Calculated properties

[DFT-HSE06] TiCuAl₂ [R-3m], copper-site zinc (next to 6 Cu and 6 Ti), 1 in every 8 substituted: substitution energy E_sub = -0.46 eV
[DFT-PBEsol] rhombohedral barium bismuth oxide, bismuth-site zirconium (site 1 of 2), 1 in every 8 substituted: substitution energy E_sub = -7.05 eV
[DFT-r2SCAN] SrCuCrAs2 [I-4m2], Ba substituting for Sr, 1 in 5: substitution energy E_sub = -0.16 eV
[MACE-MPA-0 (machine-learned potential)] InGa3Al2As6 [C2], Zn substituting for Ga (site 1 of 2), 1 in 12: substitution energy E_sub = 0.24 eV
[MACE-MPA-0 (machine-learned potential)] half-Heusler TiPtGe [F-43m], platinum-site sodium, 1 in every 8 substituted: substitution energy E_sub = 5.45 eV
[DFT-PBEsol] RhCo₇ [Fm-3m], rhodium-site manganese, 1 in every 4 substituted: substitution energy E_sub = 0.16 eV
[HSE06+D3(BJ)] 3R-niobium(IV) selenide, selenium-site sulfur (site 1 of 2), 1 in every 32 substituted (remark: doubtful: the cells may differ in a second way, such as a distortion that only some of them made, so their differences needn't come from the stated change): substitution energy E_sub = -0.85 eV
[OFR2] CdGaNO [Pca2₁], gallium-site indium, 1 in every 8 substituted (remark: doubtful: it includes the strain energy of another functional's geometry): substitution energy E_sub = 1.26 eV
[DFT-HSE06] Fe4PtPd [F-43m], Au substituting for Fe, 1 in 16: substitution energy E_sub = 0.84 eV
[DFT-r2SCAN] MgRh2NiC [P4/mmm], Ag substituting for Rh, 1 in 12: substitution energy E_sub = 1.98 eV
[mBEEF] WSi4C5 [R3m], Nb substituting for W, 1 in 4 (remark: doubtful: it includes the strain energy of another functional's geometry): substitution energy E_sub = -1.16 eV
[DFT-HSE06] CdZn₂Se₃ [I-4m2], cadmium-site silver, 1 in every 5 substituted (remark: doubtful: it includes the strain energy of another functional's geometry): substitution energy E_sub = 2.17 eV
[DFT (LDA)] Mn5Si3-type Zr₅Si₃ [P6₃/mcm], silicon-site gallium, 1 in every 12 substituted (remark: doubtful: it includes the strain energy of another functional's geometry): substitution energy E_sub = 0.76 eV
[DFT-HSE06] Mg₂TiIr₅B₂ [P4/mbm], titanium-site niobium, 1 in every 4 substituted (remark: doubtful): substitution energy E_sub = 1.02 eV
[DFT-r2SCAN] TaMoAs₂ [P-3m1], molybdenum-site niobium, 1 in every 9 substituted: substitution energy E_sub = -1.07 eV
[r2SCAN+D3(BJ)-ATM] ramsdellite titania, titanium-site cerium, 1 in every 8 substituted: substitution energy E_sub = 0.37 eV
[r2SCAN+rVV10] antiperovskite Sr₃NBi, nitrogen-site silicon, 1 in every 7 substituted: substitution energy E_sub = 3.89 eV
[DFT-PBEsol] ordered ZnS₀.₃₇₅Se₀.₅Te₀.₁₂₅ [P3m1], zinc-site gallium (site 2 of 8), 1 in every 24 substituted: substitution energy E_sub = 1.41 eV
[BEEF-vdW] Sn₃PtS₄Se₄ [Pm], tin-site bismuth (next to 3 S and 3 Se), 1 in every 6 substituted: substitution energy E_sub = 1.16 eV
[DFT-r2SCAN] CaAgAl₆ [P4/mmm], aluminum-site gallium (4-fold site), 1 in every 24 substituted: substitution energy E_sub = 0.03 eV
[SevenNet-0 (machine-learned potential)] Zn₃In₂Se₆ [R3], indium-site zirconium (site 2 of 2), 1 in every 6 substituted: substitution energy E_sub = -1.35 eV
[rev-vdW-DF2] BaAu₃Si [P2₁/m], silicon-site tin, 1 in every 6 substituted (remark: doubtful: it includes the strain energy of another functional's geometry): substitution energy E_sub = 0.53 eV
[DFT-PBEsol] HfCoSi [Pnma], hafnium-site cadmium, 1 in every 8 substituted: substitution energy E_sub = 2.71 eV
[DFT-HSE06] barium titanium oxide [C222₁], titanium-site palladium (site 1 of 2), 1 in every 6 substituted (remark: doubtful: it includes the strain energy of another functional's geometry): substitution energy E_sub = 9.21 eV